Calculated properties

## the reaction Al(C2H5)(dmap)* → Al(dmap)* + C2H5* on Al-terminated Ni2Al3(10-11), dmap: 1-dimethylamino-2-propoxide
rev-vdW-DF2 results
Al-C distance in the transition state (breaking bond): 2.77 Å
magnitude of the transition state's imaginary frequency (rigid slab): 74 cm-1
net Bader charge on the adsorbate in the transition state: -0.95 e
zero-point correction to the forward barrier: -0.04 eV

## step Al(CH3CH(CH2)CH3)3* ⟶ Al(CH3CH(CH2)CH3)2* + CH3CH(CH2)CH3* over Al-terminated RuAl(100) bearing 3.7 × 10¹⁴ Cl atoms cm⁻², 1.61 nm² of surface per periodic cell
rev-vdW-DF2 results
Al-C distance in the transition state (breaking bond): 3.79 Å
magnitude of the transition state's imaginary frequency (rigid slab): 63 cm-1
net Bader charge on the adsorbate in the transition state: -0.52 e
zero-point correction to the forward barrier: -0.02 eV